1. Pd5ZnSe in P4/mmm: DFT (r2SCAN) theoretical density 10.26 g cm⁻³, formation energy ΔEcp relative to the most competing phases -15 meV atom⁻¹, cohesive energy of the solid 3.84 eV/atom, Fermi-level density of states 0.26 per eV per atom
2. Tl2Mg2S3 in R-3m: DFT-PBEsol theoretical density 5.81 g cm⁻³, formation energy ΔEcp relative to the most competing phases 28 meV atom⁻¹
3. PtTi15O32 in P1: DFT (r2SCAN) theoretical density 4.57 g cm⁻³, formation energy ΔEcp relative to the most competing phases 18 meV atom⁻¹, cohesive energy of the solid 6.62 eV/atom
4. Sr2Ca4Zn2As2Se5 in R-3m: r²SCAN+rVV10 theoretical density 4.46 g cm⁻³, formation energy ΔEcp relative to the most competing phases 8 meV atom⁻¹, cohesive energy of the solid 4.21 eV/atom
5. lanthanum vanadate in I41/a: DFT (r2SCAN) theoretical density 5.22 g cm⁻³, formation energy ΔEcp relative to the most competing phases 18 meV atom⁻¹, cohesive energy of the solid 6.60 eV/atom
6. Ba3SrAg8Si4S16 in P-42m: r²SCAN+rVV10 theoretical density 4.62 g cm⁻³, formation energy ΔEcp relative to the most competing phases 1 meV atom⁻¹, cohesive energy of the solid 4.25 eV/atom
7. Hf4TaCu3Tl in Cmcm: DFT (r2SCAN) theoretical density 12.82 g cm⁻³, formation energy ΔEcp relative to the most competing phases 77 meV atom⁻¹, cohesive energy of the solid 5.30 eV/atom, Fermi-level density of states 0.65 per eV per atom
8. NbMoO4 in I41md: DFT (r2SCAN) theoretical density 6.13 g cm⁻³, formation energy ΔEcp relative to the most competing phases 48 meV atom⁻¹, cohesive energy of the solid 6.33 eV/atom, Fermi-level density of states 0.18 per eV per atom
9. FeNi3 in Cmmm: DFT (r2SCAN) theoretical density 8.86 g cm⁻³, formation energy ΔEcp relative to the most competing phases 70 meV atom⁻¹, cohesive energy of the solid 4.72 eV/atom, Fermi-level density of states 0.79 per eV per atom
10. tetradymite-type Bi2Te2Se: rev-vdW-DF2 theoretical density 7.59 g cm⁻³, formation energy ΔEcp relative to the most competing phases -10 meV atom⁻¹ [measured: density 7.5 g/cm³ (kawazulite)]
11. Sr2IrSbO6 in P21/c: DFT (r2SCAN) theoretical density 7.64 g cm⁻³, formation energy ΔEcp relative to the most competing phases 78 meV atom⁻¹, cohesive energy of the solid 5.06 eV/atom
12. cubic double perovskite BYNO: DFT (r2SCAN) theoretical density 6.06 g cm⁻³, formation energy ΔEcp relative to the most competing phases -68 meV atom⁻¹, cohesive energy of the solid 6.56 eV/atom [measured: density 6.11 g/cm³]
13. Si39BC39As in P1: DFT (r2SCAN) theoretical density 3.28 g cm⁻³, formation energy ΔEcp relative to the most competing phases 37 meV atom⁻¹, cohesive energy of the solid 6.36 eV/atom
14. MgPt in R-3m: DFT (r2SCAN) theoretical density 11.35 g cm⁻³, formation energy ΔEcp relative to the most competing phases 315 meV atom⁻¹, cohesive energy of the solid 4.29 eV/atom, Fermi-level density of states 0.41 per eV per atom
15. ScCo2Si2 in P4/nmm: DFT (r2SCAN) theoretical density 5.44 g cm⁻³, cohesive energy of the solid 5.21 eV/atom, Fermi-level density of states 0.689 per eV per atom
16. KRuO3 in Pm-3m: DFT (r2SCAN) theoretical density 5.35 g cm⁻³, formation energy ΔEcp relative to the most competing phases 69 meV atom⁻¹, cohesive energy of the solid 4.50 eV/atom
17. ZnAu2SiS4 in P-42c: r²SCAN+rVV10 theoretical density 4.81 g cm⁻³, formation energy ΔEcp relative to the most competing phases 132 meV atom⁻¹, cohesive energy of the solid 3.72 eV/atom
18. SrAcAlTiO6 in F-43m: DFT (r2SCAN) theoretical density 6.91 g cm⁻³, formation energy ΔEcp relative to the most competing phases -7 meV atom⁻¹, cohesive energy of the solid 6.59 eV/atom
19. Ti4Pd20AgAu11In4 in P4/mmm: DFT (r2SCAN) theoretical density 13.07 g cm⁻³, cohesive energy of the solid 4.21 eV/atom, Fermi-level density of states 0.351 per eV per atom
20. Mo5SiAs2 in I4/mcm: DFT (r2SCAN) theoretical density 9.26 g cm⁻³, formation energy ΔEcp relative to the most competing phases 166 meV atom⁻¹, cohesive energy of the solid 4.98 eV/atom, Fermi-level density of states 0.99 per eV per atom
21. Cu2Al3 in P-3m1: DFT (r2SCAN) theoretical density 4.75 g cm⁻³, formation energy ΔEcp relative to the most competing phases 29 meV atom⁻¹, cohesive energy of the solid 3.91 eV/atom, Fermi-level density of states 0.19 per eV per atom
22. CoNiGa3 in P3m1: DFT (r2SCAN) theoretical density 8.06 g cm⁻³, formation energy ΔEcp relative to the most competing phases 15 meV atom⁻¹, cohesive energy of the solid 3.88 eV/atom, Fermi-level density of states 0.49 per eV per atom
23. PbCdS2 in R-3m: r²SCAN+rVV10 theoretical density 6.94 g cm⁻³, formation energy ΔEcp relative to the most competing phases 34 meV atom⁻¹, cohesive energy of the solid 3.34 eV/atom
24. NaSrZr2Zn6 in R3m: r²SCAN+rVV10 theoretical density 5.14 g cm⁻³, formation energy ΔEcp relative to the most competing phases 67 meV atom⁻¹, cohesive energy of the solid 2.76 eV/atom, Fermi-level density of states 0.44 per eV per atom